Computed values

a-InGaZnO4, O atom (bonded to 1 In, 1 Ga and 1 Zn; to 2 In, 1 Ga and 1 Zn without the defect; 2.68 Å from the defect) at interstitial H (charge -1; as a hydroxyl; nearest metals In at 2.5 Å, Ga at 2.6 Å, Ga at 2.7 Å, In at 2.8 Å and Ga at 2.9 Å) | DFT-r2SCAN (remark: such values missed their lab check; a learned potential made the glass; metals trap two of the electrons, and in HSE06 such forms are almost never as stable as charge +1) | oxygen-17 quadrupolar coupling C_Q: 3.68 MHz | quadrupole asymmetry parameter η: 0.68